First-principles data

When MgCdS2 (P3m1) (+1% uniaxial strain along [1-100]) is calculated with DFT-PBE, the strain energy is 0.351 meV per atom and the applied uniaxial stress (σ > 0 for tension) is 0.519 GPa.
We ran DFT-PBE on rhombohedral AgBiSe₂ (biaxially strained by -1.2% in the (11-20) plane) and found that its strain energy is 1.899 meV per atom and its mean in-plane stress (negative in compression) is -0.995 GPa.
When Ag₂PbO₂ (C2/c) (biaxially strained by -1.5% in the (001) plane) is calculated with CHGNet 0.3.0 (machine-learned potential), the strain energy is 0.796 meV per atom and the mean in-plane stress (negative in compression) is -0.440 GPa.
When Si₂O₃H₂ (R-3) (ε_[0001] = +2.4%, uniaxial) is calculated with rev-vdW-DF2, the strain energy is 0.158 meV per atom and the applied uniaxial stress (σ > 0 for tension) is 0.326 GPa.
When ZnSiN2 (P3m1) (-0.8% uniaxial strain along [1-100]) is calculated with PET-OMAD-S (machine-learned potential), the strain energy is 0.610 meV per atom and the applied uniaxial stress (σ > 0 for tension) is -2.174 GPa.
We ran DFT-PBEsol on SnGeSb₄Se₈ (Cm) ((010) in-plane biaxial strain of +3%, no out-of-plane cell relaxation) and found that its strain energy is 9.117 meV per atom and its mean in-plane stress (negative in compression) is 1.647 GPa.
When B₂NP (R3m) (biaxially strained by -2% in the (0001) plane) is calculated with DFT-PBE, the strain energy is 11.98 meV per atom and the mean in-plane stress (negative in compression) is -10.85 GPa.
We ran SevenNet-l3i5 (machine-learned potential) on CuInSe₂ (Pmn2₁) (biaxially strained by +1% in the (010) plane) and found that its strain energy is 1.276 meV per atom and its mean in-plane stress (negative in compression) is 0.804 GPa.
When Lu₂TaNbO₈ (Immm) (ε_[001] = +1.2%, uniaxial) is calculated with PET-OMAD-S (machine-learned potential), the strain energy is 0.629 meV per atom and the applied uniaxial stress (σ > 0 for tension) is 1.329 GPa.
When In₄PAs₂Sb (Pm) ([010] axis strained by -3%, remaining dimensions unchanged) is calculated with DFT (LDA), the strain energy is 8.462 meV per atom and the applied uniaxial stress (σ > 0 for tension) is -3.234 GPa.
When Ba₂ZrTiO₆ (P4/mmm) (biaxially strained by -2.25% in the (001) plane) is calculated with rigid-ion Morse (force field), the strain energy is 15.94 meV per atom and the mean in-plane stress (negative in compression) is -8.657 GPa.
When Y3ScIn2N6 (Pmmm) (+2% biaxial strain in the (001) plane) is calculated with DFT-r2SCAN, the strain energy is 11.77 meV per atom and the mean in-plane stress (negative in compression) is 7.133 GPa.
We ran DFT-PBEsol on SnSi₂CGe₂ (Imm2) ((001) in-plane biaxial strain of +2.4%, no out-of-plane cell relaxation) (remark: doubtful) and found that its strain energy is 12.19 meV per atom.
When CuZr (Cm) (+0.8% uniaxial strain along [100]) is calculated with MACE-MPA-0 (machine-learned potential), the strain energy is 0.172 meV per atom and the applied uniaxial stress (σ > 0 for tension) is 0.376 GPa.
We ran PET-OMat-S (machine-learned potential) on ThRu₃Si₂ (P6/mmm) (biaxially strained by +3% in the (11-20) plane) and found that its strain energy is 30.21 meV per atom and its mean in-plane stress (negative in compression) is 8.919 GPa.
When Cu₂AlGaO₄ (P-3m1) (biaxially strained by -2.4% in the (10-10) plane) is calculated with SevenNet-l3i5 (machine-learned potential), the strain energy is 16.85 meV per atom and the mean in-plane stress (negative in compression) is -10.84 GPa.
When Ga₈SnGeO₁₆ (P-1) (biaxially strained by -3% in the (010) plane) is calculated with MACE-MPA-0+D3(BJ) (machine-learned potential), the strain energy is 17.38 meV per atom and the mean in-plane stress (negative in compression) is -8.143 GPa.
We ran PET-OMAD-S (machine-learned potential) on ordered Ga₀.₅Al₀.₅P (P-4m2) (biaxially strained by +1.2% in the (110) plane) and found that its strain energy is 2.154 meV per atom and its mean in-plane stress (negative in compression) is 1.401 GPa.
We ran non-SCC DFTB (tight binding) on SiO₂ (Ima2) (ε_[100] = -1%, uniaxial) and found that its strain energy is 0.180 meV per atom and its applied uniaxial stress (σ > 0 for tension) is -0.320 GPa.
We ran PBE+D3 on cubic K₂SiF₆ (Fm-3m) (ε_[001] = +0.8%, uniaxial) and found that its strain energy is -0.139 meV per atom and its applied uniaxial stress (σ > 0 for tension) is 0.179 GPa.
We ran MACE-MPA-0 (machine-learned potential) on ordered W₀.₅Mo₀.₅ (Pmmm) (biaxially strained by -1.5% in the (100) plane) and found that its strain energy is 14.23 meV per atom and its mean in-plane stress (negative in compression) is -9.780 GPa.
When CsCl-type ScRu ([001] axis strained by -3.6%, remaining dimensions unchanged) is calculated with MACE-MPA-0 (machine-learned potential), the strain energy is 18.45 meV per atom and the applied uniaxial stress (σ > 0 for tension) is -10.12 GPa.
We ran SevenNet-l3i5 (machine-learned potential) on Al₄MgZnO₈ (F-43m) (biaxially strained by -1% in the (111) plane) and found that its strain energy is 2.536 meV per atom and its mean in-plane stress (negative in compression) is -4.226 GPa.
When W₃MoGeSi₇ (Cm) (biaxially strained by +2.4% in the (001) plane) is calculated with DFT-r2SCAN (remark: doubtful), the strain energy is 24.29 meV per atom.
When ordered W₀.₅Mo₀.₅Te₂ (P-6m2) (ε_[1-100] = -0.8%, uniaxial) is calculated with vdW-DF-cx, the strain energy is 0.776 meV per atom and the applied uniaxial stress (σ > 0 for tension) is -1.139 GPa.
When Ru4Ir3 (P3m1) (-0.75% uniaxial strain along [11-20]) is calculated with DFT-PBEsol, the strain energy is 1.392 meV per atom and the applied uniaxial stress (σ > 0 for tension) is -4.299 GPa.
When BaMn₂As₂ (I4/mmm) (biaxially strained by +1% in the (001) plane) is calculated with CHGNet 0.3.0 (machine-learned potential), the strain energy is 0.522 meV per atom and the mean in-plane stress (negative in compression) is 0.349 GPa.
We ran CHGNet 0.3.0 (machine-learned potential) on Na₂CoNiO₄ (P-3m1) (biaxially strained by +1.6% in the (0001) plane) and found that its strain energy is 3.213 meV per atom and its mean in-plane stress (negative in compression) is 3.077 GPa.
We ran r²SCAN+D3(BJ) on TaNb2VO10 (Pm) (-1.5% uniaxial strain along [100]) and found that its strain energy is 1.524 meV per atom and its applied uniaxial stress (σ > 0 for tension) is -2.738 GPa.
When CeRu₂Si₂ (I4/mmm) (ε_[100] = -3%, uniaxial) is calculated with PET-OMat-S (machine-learned potential), the strain energy is 7.405 meV per atom and the applied uniaxial stress (σ > 0 for tension) is -4.453 GPa.
We ran PET-OMat-S (machine-learned potential) on Co2WMoO8 (P2) (-3.6% uniaxial strain along [100]) and found that its strain energy is 6.435 meV per atom and its applied uniaxial stress (σ > 0 for tension) is -5.023 GPa.
When RhHgPb₄ (I422) (ε_[100] = +1.5%, uniaxial) is calculated with PET-OMAD-S (machine-learned potential), the strain energy is 0.795 meV per atom and the applied uniaxial stress (σ > 0 for tension) is 0.674 GPa.